{"formula": "tantalum monoboride", "sg": "Cmcm", "xc": "r²SCAN", "remark": "doubtful: it includes the strain energy of another functional's geometry", "formation energy from the elements [eV atom⁻¹]": -0.86}
{"formula": "Au", "sg": "Im-3m", "case": "neutral Au vacancy, 32-atom cell, from the pure elements", "observed": "Au (Fm-3m): vacancy formation energy 0.97 eV", "xc": "MACE-MPA-0 (machine-learned potential)", "formation energy E_f [eV]": 0.53}
{"formula": "orthorhombic tridymite (SiO2)", "sg": "C2221", "case": "(110) surface, 13.1 Å film", "observed": "SiO2 (amorphous): electron affinity 0.9 eV (300 K, approximate)", "xc": "HSE06@PBE", "electron affinity [eV]": 4.31}
{"formula": "sodium iridate", "sg": "C2/m", "case": "neutral O vacancy (site 2 of 2), 36 atoms per supercell", "xc": "GGA-PBEsol", "average nearest-neighbor outward relaxation at the defect site [Å]": -0.006, "maximum host-atom displacement Δr_max [Å]": 0.188}